At the r²SCAN level, the (113) surface of Si16Ta7W (#22) shows a specific surface energy of 2.24 J/m2.